{"compound": "a-InGaZnO (In:Ga:Zn = 1:1:2)", "system": "O atom (bonded to 2 Ga and 1 Zn; 3.10 Å from the defect) at an O vacancy (charge +2; the missing O was bonded to 4 Zn; nearest metals Zn at 2.2 Å, Zn at 2.5 Å, Zn at 2.6 Å, Ga at 3.3 Å and Ga at 3.6 Å)", "method": "r2SCAN", "remark": "not checked against measurements; a learned potential made the glass; without the cell's charged background, about 0.2 eV higher per unit of positive charge; with the core hole its sign may differ", "O 1s BE shift (initial state only) vs. mean O BE of the defect-free film [eV]": 0.76, "O 1s binding energy shift in the initial-state approximation, relative to the same atom without the defect [eV]": 0.23}
{"compound": "cobalt disilicide", "space_group": "#225", "system": "B at a vacancy trap on the Co sublattice, B next to 8 Si", "method": "r2SCAN", "B Bader charge [e]": -1.59, "Bader atomic volume of boron [Å^3]": 12.8}
{"compound": "nitrogen adatom layer on the Ti5Si3(0001) surface exposing both silicon and titanium", "system": "1.44 nm² cell", "method": "r2SCAN+rVV10//rev-vdW-DF2", "remark": "not checked against measurements; run without spin, with rev-vdW-DF2's change with spin added", "average formation energy per adsorbate at a coverage of 2.1 nm⁻², relative to gas-phase N2 [eV]": -4.50, "average formation energy per adsorbate at a coverage of 4.2 nm⁻², relative to gas-phase N2 [eV]": -3.17}
{"compound": "the aqueous cleavage of the Ta-O bond of TaO(OH)2-OTaO(OH)2 (a cluster model of Ta2O5) by OH⁻", "system": "4 further explicit waters, etchant at 1 mol/L, hydrolysis", "method": "ωB97M-V/C-PCM//B3LYP-D4", "remark": "this method missed its lab check; the change with temperature is unreliable; the metal has fewer neighbors than in many solids, so may react far more easily than its film; the metal may hold too few waters; ωB97M-V's barriers on metals are below measured ones; forms with a further bridge, which can be much lower, were left out", "log10(k_Eyring/s⁻¹) per bond at 80 °C with 1 mol/L etchant": 2.3}
{"compound": "ordered Hf0.5Zr0.5O2", "space_group": "#7", "system": "Al substituting for Hf next to La substituting for Zr, polar orthorhombic phase, Hf and Zr in alternate (001) planes, charge -1, spin 1/2, about C1 symmetry, nucleus: O with 2 Zr at 2.04 to 2.17 Å and 1 Hf at 2.13 Å, 4.57 Å from the atom with the most spin", "method": "PBEsol on HSE06 geometries", "remark": "this charge is never the stable one", "¹⁷O Fermi contact term [MHz]": -4.71, "anisotropic ¹⁷O hyperfine coupling constant b (A∥ = a + 2b) [MHz]": -8.22, "e²qQ/h for ¹⁷O [MHz]": 0.78, "integrated spin magnetization in the atom's Voronoi volume [electrons]": 0.052}
{"compound": "a-SiO2 surface, OH coverage 4.1 nm⁻²", "system": "reaction O-H* + (O)2SiH(NMe2)* → (O)3SiH* + HNMe2 (later ligand exchange; following O-H* + SiH(NMe2)3 → O-SiH(NMe2)2* + HNMe2 and then O-H* + O-SiH(NMe2)2* → (O)2SiH(NMe2)* + HNMe2; the grafted Si is bonded to two O of the surface), 1.45 nm² cell", "method": "ωB97M-V//r2SCAN+rVV10 with a CCSD(T) cluster correction", "remark": "r2SCAN+rVV10 missed its lab check on barriers; may be largely strain; one patch of a glass that a learned potential made; the path ends above the lowest product, and the step's own rise may be far lower", "max(E_j − E_i) over all states i and later states j of the reaction path, including the desorbed state [eV]": 1.74}
{"compound": "clean Pt(111)", "system": "O atom (bonded to H and C; donating an H bond to O) of intact adsorbed acetylacetone (enol), coverage 0.94 per nm²", "method": "r2SCAN ΔSCF on r2SCAN+rVV10 geometries", "remark": "its lab check passed, but had no case like this", "O 1s binding energy (referenced to the Fermi level, calibrated to one measured line) [eV]": 532.21}
{"compound": "ZrSiO4", "space_group": "I41/amd", "system": "F on O's site next to P on Si's site, charge +1, spin 1/2, about Cs symmetry, nucleus: Si with 4 O at 1.63 to 1.65 Å, 2.72 Å from the atom with the most spin", "method": "HSE06", "remark": "this charge is never the stable one; the isotropic part lacks core polarization", "²⁹Si A-tensor principal component of least magnitude [MHz]": 14.4, "median-magnitude eigenvalue of A(²⁹Si) [MHz]": 17.3, "²⁹Si principal hyperfine coupling constant of largest magnitude [MHz]": 17.5}
{"compound": "diffusion of Mo within the plane of the Σ3 (111)/[1-10] symmetric tilt GB of FCC Ir", "method": "PBEsol", "remark": "the same calculation in r2SCAN missed its lab check", "ΔE_sub of Mo relative to the most stable Mo state there [eV]": 0.00, "energy of substitutional Mo paired with an Ir-site vacancy, relative to the lowest-energy Mo state there [eV]": 1.42}
{"compound": "amorphous GaZnO_x (Ga/Zn = 5/1)", "system": "O atom (bonded to 3 Ga at 1.85 to 1.92 Å), defect-free, quenched sample 5", "method": "HSE06 on r2SCAN geometries", "remark": "such values missed their lab check; a learned potential made the glass", "C_Q (e²qQ/h) of ¹⁷O [MHz]": 5.46}
{"compound": "clean Al(111)", "system": "C atom (in C6H5CoO; bonded to O and Co) of the adsorbed product of the step CoCp(CO)2 → Co(C5H5)(CO)* + CO*, coverage 0.91 per nm²", "method": "PBEsol ΔSCF on r2SCAN+rVV10 geometries", "remark": "not checked against measurements; the product may have lower forms", "vacuum-referenced C 1s binding-energy shift ΔE_b (adsorbate-free work function φ added) from C attached to O and Co in gaseous (η⁵-C₅H₅)Co(CO)₂ [eV]": -2.34}
{"compound": "Cu", "space_group": "Fm-3m", "system": "ordered alloy with S on 1 of 16 Cu sites, neutral Cu15S cell of symmetry Im-3m, in tension along [110], other stresses relaxed", "method": "r2SCAN", "transverse strain along [001] at 1% tensile strain [%]": -0.9, "transverse strain along [001] at 2.5% tensile strain [%]": -2.3, "transverse strain along [001] at 5% tensile strain [%]": -4.6, "transverse strain along [001] at 6.2% tensile strain [%]": -5.9, "transverse strain along [001] at 7.5% tensile strain [%]": -7.2, "transverse strain along [001] at 8.8% tensile strain [%]": -8.6}
{"compound": "a-InGaZnO (In:Ga:Zn = 1:3:6)", "system": "O atom (neighbours Zn at 1.88 Å (which has 4 O), Zn at 1.89 Å (4 O), Zn at 1.92 Å (3 O), Zn at 2.37 Å (4 O); 2.66 Å from the defect) at interstitial H (charge -1; as H on metal; nearest metals Zn at 1.7 Å, Zn at 1.7 Å, Zn at 3.1 Å, Zn at 3.1 Å and Zn at 3.3 Å)", "method": "r2SCAN ΔSCF", "remark": "not checked against measurements; a learned potential made the glass; usually not the lowest form at this charge; without the cell's charged background, about 0.2 eV higher per unit of positive charge", "ΔE_B(O 1s) with respect to the pristine-film O average [eV]": -0.94}
{"compound": "bare GaN(10-10)", "system": "band of the symmetric Mo-N stretch of N bonded to three Ga and Mo (mixed with the Ga-N stretch of N bonded to three Ga and Mo; one mode per cell) at the reacting site after the step MoO2Cl2 → MoO2Cl* + Cl*, 1.0 nm² cell", "method": "rev-vdW-DF2", "remark": "not checked against measurements; the product may have lower forms", "integrated IR absorption intensity per cell, polarised along the surface normal [km/mol]": 23}
{"compound": "aqueous Si-O bond cleavage of SiF3-OAl(OH)3⁻ (Al silicate cluster model) by OH⁻", "system": "3 further explicit waters, etchant at 1 mol/L, associative path", "method": "ωB97M-V/SMD//B3LYP-D4", "remark": "this method missed its lab check; continuum solvation is poor at so high a charge; includes the metal's uptake of water; the metal may hold too few waters; forms with a further bridge, which can be much lower, were left out", "E_el(INT3, adduct) − E_el(separated reactants) [kJ/mol]": -92.1, "electronic energy of the fourth transition state relative to the separated reactants (Si-O forms) [kJ/mol]": -70.0, "E_rel of intermediate 4 (adduct, electronic energy, zero at isolated reactants) [kJ/mol]": -91.4, "fifth transition-state electronic energy relative to separated reactants (H-transfer step) [kJ/mol]": -87.8, "electronic energy of adduct intermediate I5 measured from the separated-reactant limit [kJ/mol]": -104.6, "TS6 electronic energy relative to separated reactants (Si-O bond breaking) [kJ/mol]": -84.3}
{"compound": "additional phosphorus atom in the amorphous TiB2 matrix", "system": "relaxed from the largest voids, mean over sites", "method": "r2SCAN", "remark": "a learned potential made the glass", "net atomic charge of P at its resting site from Bader analysis [e]": -1.05, "volume enclosed by the zero-flux surfaces around P at its equilibrium site [Å^3]": 17.0, "magnetic moment of P at its equilibrium site [μB]": 0, "separation of the phosphorus atom from its closest neighbor in the relaxed state [Å]": 1.94}
{"compound": "substitutional nitrogen (N_O) with additional hydrogen near the a-Al2O3/a-InGaZnO4 heterointerface", "system": "0.2 Å into the amorphous InGaZnO4 from interface 1", "method": "HSE06", "remark": "one site in one model; includes a wider rearrangement of the stack; not checked against measurements", "E_b (positive if bound) vs. interstitial H 4.7 Å into amorphous InGaZnO4, E_F at the conduction band minimum of amorphous InGaZnO4 [eV]": 0.86}
{"compound": "amorphous InGaO_x (In/Ga = 1/2)", "system": "O atom (bonded to 2 In and 1 Ga; 3.98 Å from the defect) at an O vacancy holding one H (charge +1; as H on metal; the missing O was bonded to 2 In and 2 Ga; nearest metals Ga at 1.9 Å, In at 2.1 Å, In at 2.3 Å, Ga at 2.5 Å and Ga at 3.7 Å)", "method": "r2SCAN", "remark": "not checked against measurements; a learned potential made the glass; the structure isn't a minimum in HSE06; without the cell's charged background, about 0.2 eV higher per unit of positive charge; with the core hole its sign may differ", "O 1s BE shift (initial state only) vs. mean O BE of the defect-free film [eV]": -0.48, "O 1s binding energy shift in the initial-state approximation, relative to the same atom without the defect [eV]": -0.15}
{"compound": "reaction Ru(dmpd)2* → Ru(CH3C(CH)CHC(CH2)CH3)(dmpd)* + H* on Ru(10-15) precovered with 11.8 H per nm²", "system": "1.69 nm² cell, dmpd: 2,4-dimethylpentadienyl", "method": "harmonic transition-state theory on r2SCAN+rVV10//rev-vdW-DF2", "remark": "the same calculation in rev-vdW-DF2 missed its lab check on clean surfaces' barriers; may be too fast, as any rise to the separated fragments isn't counted", "log10 of the reactive sticking coefficient at 300 °C, neglecting site blocking by the layer": 0.0}
{"compound": "amorphous InGaO_x (In/Ga = 1/5)", "system": "Ga atom (bonded to 4 O; 3.94 Å from the defect) at an O vacancy holding two H (charge +2; as one H on metal and a hydroxyl; the missing O was bonded to 3 Ga; nearest metals Ga at 1.9 Å, Ga at 1.9 Å, Ga at 3.1 Å, Ga at 3.8 Å and Ga at 3.9 Å)", "method": "r2SCAN", "remark": "not checked against measurements; a learned potential made the glass; without the cell's charged background, about 0.2 eV higher per unit of positive charge; with the core hole its sign may differ", "Ga 1s BE shift (initial state only) vs. mean Ga BE of the defect-free film [eV]": -0.28, "Ga 1s binding energy shift in the initial-state approximation, relative to the same atom without the defect [eV]": 0.02}
{"compound": "additional iron atom in the amorphous InGaZnO4 matrix", "system": "charge +3, Fermi level at mid-gap, mean over cells' lowest sites", "method": "r2SCAN+rVV10 on r2SCAN geometries", "remark": "not checked against measurements; a learned potential made the glass", "solution energy relative to bulk Fe [eV]": -2.74, "E_sol vs. isolated Fe atom [eV]": -7.63}
{"compound": "otherwise bare InSb(110)", "system": "reaction H* + H* → H2(g) (recombinative desorption) at two bonded surface atoms (In-H and Sb-H), 1.80 nm² cell", "method": "r2SCAN+rVV10", "remark": "not checked against measurements", "overall reaction energy, products separated [eV]": -0.32, "ΔE_rxn (adsorbed products, before desorption) [eV]": -0.39, "energy needed to release the adsorbed product into the gas phase [eV]": 0.07}
{"compound": "oxygen vacancy near the a-HfO2/a-Al2O3 interface", "system": "5.0 Å into the amorphous Al2O3 from interface 1", "method": "TASK", "remark": "one site in one model; a metastable level in HSE06; includes a wider rearrangement of the stack; a lower state of another sort isn't counted; an unsure charge correction; a lower structure may be missing; the same calculation in HSE06 missed its lab check", "trap energy E_T − E_V for the +2/+1 transition, with respect to the a-HfO2 valence band [eV]": 3.32}
{"compound": "Si on Sn's site in free-standing monolayer SnO", "method": "rev-vdW-DF2", "remark": "an unsure charge correction; such values missed their lab check", "charge-state transition level (+2/+1) referenced to the VBM [eV]": 1.12, "charge-state transition level (+2/+1) under the CBM [eV]": 1.93, "ε(+2/+1) vs. vacuum [eV]": -4.47}